Computed values

r2SCAN+rVV10 predicts that a parallel bilayer of Bi2Te3 with its upper layer shifted 7/12 of the cell's long diagonal from AbCaB BcAbC stacking (sites lettered from the bottom, anions in capitals, AbCaB CaBcA is at 1/3) (remark: not checked against measurements) has an energy relative to AbCaB CaBcA stacking of 35.40 meV per unit cell and a vertical distance between the nearest atomic planes of adjacent layers of 3.277 Å.
PBEsol ΔSCF on r2SCAN geometries gives a Ti atom (bonded to 3 N at 2.04 to 2.13 Å, 1 O at 2.25 Å and 1 Si at 2.57 Å; bonded to the added Si; in the electrode's outer plane that the polarization points towards) at Si on Zr's site (2.1 Å into the orthorhombic Hf0.5Zr0.5O2 from the electrode's outer plane that the polarization points towards) in a stack of TiN(111)/orthorhombic Hf₀.₅Zr₀.₅O₂/TiN(111) stack (remark: atoms' shifts narrowly missed their lab check; one small model of the interface; includes a wider rearrangement of the stack; atoms move off their sites; the stack's own moments are left out) a Ti 2p3/2 BE (vs. EF, calibrated to one measured line) of 454.95 eV, a Ti 2p binding energy shift with respect to the average peak position within the electrode without the defect of -0.61 eV, an initial-state contribution to the Ti 2p core-level shift relative to the mean line position inside the electrode without the defect of -0.67 eV and a Ti 2p final-state shift vs. the mean peak position in the electrode interior in the absence of the defect of 0.06 eV.
rev-vdW-DF2 gives CH₃CHNCH₃(ads) → CH₃CNCH₃(ads) + H(ads) on Al-terminated NiAl(100) (remark: this method missed its lab check) an Ea from the adsorbed reactant of 0.52 eV and a TS energy vs. gas-phase reactant of -1.94 eV.
rev-vdW-DF2 gives subsurface N interstitial at the Al-terminated Al₃Ta(110) surface (4.3 N/nm² adlayer (3 per cell), weakest-bound atom placed in its most stable position at most 2.15 Å beneath the surface, all others adsorbed) a magnitude of the largest host-atom displacement from all N in the simulation cell of 0.71 Å and a lattice distortion energy of the host per cell, induced by all N atoms together of 1.72 eV.
HSE06 gives interstitial H in the near-interface region of the HfO₂/In-terminated InAs(001) system (4.7 Å into the amorphous HfO2 from interface 2, the lower cation-terminated (001) face of InAs against HfO2, bonded to 1 O at charge +1, bonded to 2 Hf at charge -1) (remark: one site in one model; one charge is only metastable; this method missed its lab check; includes rebonding) a ΔQ (+1/0) of 9.3 amu^½ Å.
r2SCAN+rVV10 gives Al-doped rocksalt Zn₀.₆₇Mg₀.₃₃O with Al on 12.5% of cation sites and charge-compensating cation vacancies on 6.25% (zero external stress, random alloy modelled by one Zn₂₃Mg₁₆Al₆O₄₈ SQS) (remark: not checked against measurements) an a lattice parameter of 4.197 Å.
LAK on r2SCAN+rVV10 geometries gives 2H-MoTe2 (P63/mmc) with C on 2.08% of the Te sites (5.4×10²⁰ cm⁻³) (bulk layered crystal, periodic array of neutral dopants, at the undoped r2SCAN+rVV10 lattice, no spin-orbit coupling) (remark: not checked against measurements) an energy of the K conduction-band valley above the conduction-band minimum (undoped host) of 0.172 eV, a Δ(E_K − E_CBM) of the conduction valley at K on doping of -0.041 eV, an energy of the K valence-band valley below the valence-band maximum in the undoped host of 0.025 eV and a doping-induced change in the energy separation between the valence band maximum and the valence valley at K of -0.075 eV.
DD-r2SCAN predicts that interstitial N in zinc-blende GaAs (F-43m) (net spin 1 μB at charge 0 and 0 μB at charge -1) has an acceptor level (0/-1) above Ev of 0.94 eV and an acceptor level (0/-1) below Ec of 0.41 eV.